Q: What does DFT-PBEsol give for AgIn5Sb(100) [I4mm] (d_slab = 6.6 Å) (remark: doubtful: the cells may differ in a second way, such as a distortion that only some of them made, so their differences needn't come from the stated change)?
A: The E_surf is 0.43 J/m^2.

Task: estimate the DFT-HSE06 result for the neutral point defect V_{Ni} (next to 4 Fe, 4 Ni, 2 Pd and 2 Pt) in Fe3Ni4PdPt4 [Pm] (24-atom supercell).
Answer: electronic density of states near the Fermi level (within about 0.4 eV) 0.271 states/eV per atom, spin polarisation near the Fermi level -23.26 %, net spin magnetization integrated over the cell 31.79 μB and highest spin moment of any atom 3.679 μB

Q: What does DFT-r2SCAN give for a neutral N interstitial in Ba3Ir4In4 [I-42m] (33-atom cell, from the pure elements)?
A: The energy of formation is 0.37 eV.

Task: estimate the HISS result for the (100) surface of NiSb2O6 [P42/mnm] (7.0 Å film).
Answer: net magnetization 0.22 μB per atom

Q: What does r2SCAN+D3(BJ) give for As3BiS6 [P21/m]?
A: The cell volume per atom is 22.6 A^3/atom.

Task: estimate the PET-OMAD-S (machine-learned potential) result for barium zinc oxysulfide(110) [Pca21] (d_slab = 10.2 Å).
Answer: E_surf 0.45 J/m^2

Q: What does DFT-r2SCAN give for Cu6InSn(11-20) [P-6m2] (d_slab = 13.6 Å)?
A: The E_surf is 1.13 J/m^2.

Task: estimate the DFT-r2SCAN result for Pd substituting for Ag in hcp Ag [P63/mmc] (1 in 36) (remark: doubtful).
Answer: substitution energy -0.21 eV

Task: estimate the DFT-HSE06 result for the (010) surface of Sc2NiAs [Amm2] (3.7 Å film).
Answer: electronic density of states near the Fermi level (within about 0.2 eV) 0.711 states/eV per atom

Task: estimate the SevenNet-0 (machine-learned potential) result for Ba2O12Os2PbSn [C2].
Answer: ΔH_f -1.62 eV atom⁻¹

Q: What does DFT-HSE06 give for the neutral point defect V_{In} in FrInTl2 [P21/m] (32-atom supercell)?
A: The electronic density of states near the Fermi level (within about 0.4 eV) is 0.425 states/eV per atom.

Q: What does MS2 give for indium monotelluride(101) [I4/mcm] (d_slab = 8.1 Å)?
A: The ionization energy is 4.26 eV.

Q: What does DFT-HSE06 give for N5NbY4(110) [I4] (d_slab = 5.3 Å)?
A: The work function is 2.41 eV.

Q: What does DFT-HSE06 give for the point defect Re_{Mo} (next to 2 Mo and 6 V) in Mo4V3 [R-3] (site fraction 1/16)?
A: The electronic density of states near the Fermi level (within about 0.4 eV) is 0.525 states/eV per atom.

Task: estimate the DFT-r2SCAN result for Rh substituting for Sn in Au5Sn [R32] (25% Rh).
Answer: electronic density of states near the Fermi level (within about 0.4 eV) 0.366 states/eV per atom

Task: estimate the r2SCAN+D3(BJ)-ATM result for the neutral point defect O_{i} in BaO12Sc2Se4 [P-1] (38-atom supercell).
Answer: calculated largest spacing between adjacent energy levels near the Fermi level 4.281 eV and calculated energy gap between occupied and unoccupied states 4.281 eV

Task: estimate the DFT-PBEsol result for Co2FeNi2Ru3 [Fmm2].
Answer: ΔH_f 0.13 eV atom⁻¹

Q: What does DFT-PBEsol give for the (100) surface of Np2Pt2In [P4/mbm] (7.6 Å film) (remark: not the ground state)?
A: The E_surf is 1.64 J/m^2.

Task: estimate the DFT-r2SCAN result for CaCs2I4 [I4/mmm].
Answer: cell volume per atom 51.8 A^3/atom

Task: estimate the DFT-PBEsol result for Br3CsK2(010) [Immm] (d_slab = 6.9 Å).
Answer: ionization energy 5.82 eV

Task: estimate the MACE-MPA-0 (machine-learned potential) result for Al4IrNi2Rh [R-3m] (remark: without LO-TO splitting).
Answer: top zone-centre optical mode 316 cm⁻¹

Q: What does DFT-HSE06 give for At5K4Na(11-20) [R-3m] (d_slab = 7.5 Å)?
A: The E_surf is 0.17 J/m^2.

Q: What does PET-OMat-S (machine-learned potential) give for Ca3Co4Ga2 [C2/m] (remark: without LO-TO splitting)?
A: The top zone-centre optical mode is 284 cm⁻¹.

Q: What does DFT-PBEsol give for Ta6TiW [Pm-3]?
A: The electronic density of states near the Fermi level (within about 0.4 eV) is 1.031 states/eV per atom.